| compound | symmetry | system | functional | remark | result |
|---|---|---|---|---|---|
| CuNb2CS2 | P3m1 | - | r2SCAN meta-GGA | - | magnetic moment 0.00 Bohr magnetons per atom |
| Sc$_{3}$TiO$_{6}$ | R$\bar{3}$ | (14$\bar{5}$0) surface plane | r2SCAN meta-GGA | may be polar | E$_{surf}$ 1.51 J/m² |
| Bi$_{2}$Te$_{3}$ | C2/m | - | rev-vdW-DF2 | - | magnetic moment 0.00 Bohr magnetons per atom |
| BaGaF$_{5}$ | P2$_{1}$2$_{1}$2$_{1}$ | - | r2SCAN meta-GGA | - | formation energy per atom -3.53 eV atom⁻¹ |
| NbNiAs$_{2}$ | Pnma | - | r2SCAN+rVV10 | - | bulk modulus B 164 GPa |
| RbV4O8 | C2/m | - | r2SCAN+U | - | largest atom-resolved magnetic moment 1.40 μB; volume magnetization μ$_{0M}$ 0.39 T; E(lowest non-FM order) − E(FM) 4 meV per magnetic atom |
| YMoO$_{3}$ | Pnma | (0 1 0) surface plane | r2SCAN+U | may be polar | E$_{surf}$ 1.90 J/m² |
| Co$_{5}$B$_{16}$ | Pmma | (0 1 1) surface plane, treated as non-magnetic | r2SCAN meta-GGA | - | work function 5.23 eV |